Simulation summary

Within r2SCAN molecular dynamics, the recoil ejection of GeBr2 from the surface of initially clean Ge(100)-p(2×2) (asymmetric dimers) with 12.5 Br/nm² added (T = 0 K, supercell area 1.28 nm², one trajectory following a 3.29 eV outward normal recoil of the whole GeBr2 species, with its Ge atom 1.57 Å deeper than the topmost atom and 2 Ge–Ge bonds to the surface) is found to have a force pulling the GeBr2 back (at 33.32 fs) of 1.79 eV/Å, a force pulling the GeBr2 back (at 68.79 fs) of 1.83 eV/Å, a force pulling the GeBr2 back (at 116.79 fs) of 1.19 eV/Å, a force pulling the GeBr2 back (at 176.79 fs) of 0.34 eV/Å, a force pulling the GeBr2 back (at 248.79 fs) of 0.23 eV/Å and a force pulling the GeBr2 back (at 326.79 fs) of 0.15 eV/Å.
C trapped at a vacancy in Zr (P63/mmc) (C next to 6 Zr, including the vacancy's formation, C taken from CH4 with release of H2) was studied in r2SCAN (remark: not checked against measurements; a site further from the vacancy may bind it more), where its solution energy (without zero-point energy) equals 1.72 eV and its solution energy (with zero-point energy) equals 1.15 eV.
Within BEEF-vdW on rev-vdW-DF2 geometries, an ordered monolayer of the amine C6H7N (R-NH2 → RNH2*, R = phenyl) on clean (100) facet of MgO (3.25 molecules per square nanometre, with 2 in the computational cell) (remark: this kind of calculation missed its lab check; such changes were mostly too negative) is found to have a change in work function on coating (the step in the vacuum level, with no band bending) of -0.59 eV.
Within LDA on r2SCAN+rVV10 geometries, a polar o-phase (Pca21) HfO2 (101) film with 8 layers of metal ions and vacuum on both sides (polar axis [001], adsorbed species: OH⁻ (positive face) and H⁺ (negative face), 1 each per 36 Å²) (remark: not checked against measurements; the bare film is only metastable) is found to have an energy change from the bare film (per pair of charges put on the faces, taking up H2O, negative if favorable) of -3.613 eV.
Within HISS, oxygen interstitial near the heterointerface of an amorphous HfO2 film on amorphous InGaZnO4 (6.1 Å into the amorphous InGaZnO4 from interface 1, bonded to 1 In + 1 O + 1 Zn at charge 0, bonded to 3 Ga + 1 In at charge -2) (remark: one site in one model; a metastable level in HSE06; the same calculation in HSE06 missed its lab check) is found to have a transition level above valence band of amorphous InGaZnO4 (-1/-2) of 1.67 eV.
Within ωB97M-V/SMD//B3LYP-D4, the aqueous cleavage of the Si-N bond of Si(OH)3-NHSiH3 (a cluster model of silicon nitride) by OH⁻ (2 further explicit waters, etchant at 1 mol/L, an alternative to the lowest path found, associative path) (remark: this method missed its lab check; ωB97M-V's Si-N barriers are far below those from measured etch rates) is found to have a Gibbs energy barrier at 25 °C (largest rise from the reactants or any minimum reached first) of 60.2 kJ/mol.
Zr on the Al site adjacent to a N vacancy (Zr_Al–V_N) in wurtzite AlN (P6_3mc) (charge +1, spin 1/2, about Cs symmetry, nucleus: Al with 3 N at 1.86 to 1.90 Å, 3.04 Å from the atom with the most spin, mean of 2 alike) was studied in PBEsol on HSE06 geometries (remark: the isotropic part lacks core polarization), where its isotropic ²⁷Al hyperfine coupling a equals 20.1 MHz and its axial ²⁷Al hyperfine coupling b (A∥ = a + 2b) equals 3.98 MHz.
Ni on the Ga site (Ni_Ga) in hexagonal GaN (orientation-averaged, defect charge -1, spin moment 2 μ_B, concentration 1·10²⁰ cm⁻³, neglecting scattering by free electrons and holes) was studied in PBEsol (partly with r2SCAN force constants) + T-matrix and Boltzmann transport (remark: the same calculation in r2SCAN missed its lab check on dopants that give free carriers; the defect's scattering is probably a little low; leaves out scattering by the defect's spin or reorientation; from a small supercell, whose images affect the defect strongly; sensitive to a small gap between the defect's levels), where its lattice thermal conductivity at 300 K (with only the defect's force-constant change) equals 103 W/(m K).
An O atom (bonded to 3 Ga; 2.79 Å from the defect) at interstitial H (charge -1; as a hydroxyl; nearest metals Ga at 2.4 Å, Ga at 2.5 Å, In at 2.6 Å, Ga at 3.0 Å and Ga at 3.1 Å) in amorphous indium gallium oxide with an atomic In:Ga ratio of 1:5 was studied in r2SCAN (remark: such values missed their lab check; a learned potential made the glass; metals trap two of the electrons, and in HSE06 such forms are almost never as stable as charge +1), where its quadrupole coupling C_Q of ¹⁷O equals 6.09 MHz and its field-gradient asymmetry η equals 0.42.
Interstitial W in IrSi (Pnma) was studied in optB86b-vdW on r2SCAN geometries (remark: not checked against measurements), where its solution energy (against bulk W) equals 3.24 eV.
Within rev-vdW-DF2 with HSE06 band edges, a Cl interstitial (Cl_i) in Al8SbAs7 (F-43m) (ordered alloy, elemental reference states for all atomic chemical potentials) (remark: a lower state may be missing; not checked against measurements) is found to have a formation energy with Fermi level in mid gap of 0.74 eV and a most stable charge with Fermi level in mid gap of -1 e.
near-surface C diffusion into the Al-terminated Al3Ta(110) slab (1.4 C atoms per nm², from the lowest-energy adsorption site to the lowest-energy subsurface site at depth ≤ 2.15 Å) was studied in RPBE on rescaled rev-vdW-DF2 geometries (remark: not checked against measurements), where its overall barrier (without zero-point energy) equals 1.19 eV.
Within PBEsol on rescaled r2SCAN geometries, a freestanding 1.28-nm-thick (100)-oriented thin film of NiSi (Pnma) (20-atomic-layer slab, both surfaces Si-terminated, unrelaxed spacing of 0.87 Å to the subsurface Ni layer, ordered Cl adlayer (5.4 atoms/nm²) on the top surface, T = 300 K, transport along [001]) (remark: not checked against measurements) is found to have a ballistic conductance per width of 4.60 G₀/nm, a ballistic conductance per cross-sectional area of 0.279 ×10¹⁵ S/m², a ratio to the bulk's ballistic conductance per area of 0.546, a ratio to the bulk's conductivity (at the same constant relaxation time) of 0.279 and a ratio to the clean film's ballistic conductance (along the same crystal direction) of 0.723.
Within HSE06 ΔSCF on r2SCAN+rVV10 geometries, a surface O atom (bonded to H and Zn, and to Al of the adsorbate; 0.2 Å above the adsorbate-free surface's top heavy atom) beside the adsorbed product of the step O-H* + AlMe2(OiPr) → O-AlMe(OiPr)* + CH4 on hydroxylated wurtzite ZnO(10-10), with 3.0 terminal OH, 3.0 bridging OH and 3.0 H2O per nm² (coverage 0.75 per nm²) (remark: its lab check passed, but had no case like this; the product may have lower forms) is found to have a core-level O 1s binding energy (from the vacuum level of the adsorbate-free surface, calibrated to one measured line) of 537.33 eV and a core-level O 1s binding-energy shift (relative to the substrate's own line) of 2.38 eV.
Vanadium on the Rh site in RhSi (Pnma) was studied in PBEsol on r2SCAN geometries (remark: not checked against measurements), where its solution energy (against bulk V and bulk Rh) equals 1.58 eV.
Within optB88-vdW//rev-vdW-DF2, Rh(CH2CHCH2)3 on Rh(211) with 7.9 preadsorbed O atoms per nm² (cell cross-section 1.78 nm^2) (remark: the same calculation in rev-vdW-DF2 missed its lab check on clean surfaces) is found to have an adsorption energy (negative if bound) of -1.98 eV.
An O atom (bonded to 2 Ga and 1 Zn; 3.01 Å from the defect) at an O vacancy (charge +2; the missing O was bonded to 2 Ga and 1 Zn; nearest metals Zn at 1.9 Å, Ga at 2.5 Å, Ga at 2.8 Å, Ga at 2.8 Å and Ga at 3.2 Å) in amorphous Ga-Zn oxide (Ga:Zn = 2:1) was studied in r2SCAN (remark: such values missed their lab check; a learned potential made the glass), where its quadrupole coupling C_Q of ¹⁷O equals 5.72 MHz and its field-gradient asymmetry η equals 0.47.
Rh on the Sn site (Rh_Sn) in rutile SnO2 (charge +1, spin 1, about D2h symmetry, nucleus: Sn with 6 O at 2.06 to 2.07 Å, 4.77 Å from the atom with the most spin, mean of 4 alike) was studied in DD-PBE0 on HSE06 geometries (remark: the isotropic part lacks core polarization), where its isotropic ¹¹⁹Sn hyperfine coupling a equals 2.27 MHz and its axial ¹¹⁹Sn hyperfine coupling b (A∥ = a + 2b) equals -0.24 MHz.
Within binary-encounter-Bethe (BEB) theory on G0W0 levels//ωB97X-D3(BJ), gaseous YCl2(OEt) (name: dichloro(ethoxo)yttrium) (remark: not checked against measurements) is found to have a total electron-impact ionization cross section at 100 eV of 18.3 Å², a total electron-impact ionization cross section at 200 eV of 14.4 Å², a total electron-impact ionization cross section at 500 eV of 8.41 Å² and a total electron-impact ionization cross section at 1000 eV of 5.08 Å².
CdS (F-43m) (under [100] uniaxial tensile stress) was studied in PBEsol (remark: not checked against measurements; in r2SCAN an instability sets in before the peak), where its engineering tensile strain at the peak stress equals 47.5 %.
Within r2SCAN, AlN with 8.33% cation-site Y doping in the layered-hexagonal (h-BN-type) phase, layers held planar (in-plane lattice fixed to that of wurtzite (0001) at 0% biaxial strain, one Al44Y4N48 special quasirandom structure) (remark: not checked against measurements) is found to have a lattice constant a of 3.170 Å and a lattice constant c of 4.540 Å.
Within transition-state theory on rev-vdW-DF2//r2SCAN+rVV10, the reaction Sn-O-H* + LaCp3 → Sn-O-La(C5H5)2* + CpH (next cycle's ligand exchange; following O-H* + SnCl4 → O-SnCl3* + HCl and then O-SnCl3* + H2O → O-SnCl2(OH)* + HCl and then O-SnCl2(OH)* + H2O → O-SnCl(OH)2* + HCl and then O-SnCl(OH)2* + H2O → O-Sn(OH)3* + HCl; the grafted Sn is bonded to one O and one OH of the surface) on α-cristobalite SiO2(101) with a single-silanol surface concentration of 4.9 × 10¹⁴ cm⁻² (slab area 1.63 nm² per cell) (remark: r2SCAN+rVV10 missed its lab check on barriers; the products lie above the transition state; the starting surface has a lower form) is found to have a log10 of the rate constant of crossing the barrier in s⁻¹ (from the adsorbed state, 100 °C) of 4.8, a log10 of the rate constant of crossing the barrier in s⁻¹ (from the adsorbed state, 200 °C) of 6.4, a log10 of the rate constant of crossing the barrier in s⁻¹ (from the adsorbed state, 300 °C) of 7.5 and a log10 of the rate constant of crossing the barrier in s⁻¹ (from the adsorbed state, 400 °C) of 8.2.
Within ωB97X-D3(BJ), the gas-phase protolysis IrF6 + CH3C(O)OH → Ir(CH3C(O)O)F5 + HF is found to have a Ir-O distance (new bond in the first product) of 2.02 Å, a Ir-O Mayer bond order (new bond in the first product) of 0.60, a Hirshfeld charge on the Ir in the first product of 0.70 e, a H-F distance (new bond in the second product) of 0.93 Å and a H-F Mayer bond order (new bond in the second product) of 0.97.
Within HSE06 (relaxed in HSE06), O interstitial in amorphous InGaZnO4 (cooling rate 270 K/ps) (at a site where it rests at charge 0 as a peroxide ion, with O bonded to In at 2.15 Å, In at 2.21 Å, Zn at 2.36 Å, and O bonded to Zn at 1.99 Å, Zn at 2.12 Å, Fermi level at the conduction band minimum, against ½O2) (remark: a learned potential made the glass; not checked against measurements, and a related check on crystals missed; one site in one model) is found to have a formation energy (charge 0) of 0.70 eV and a formation energy (charge -2) of -1.14 eV.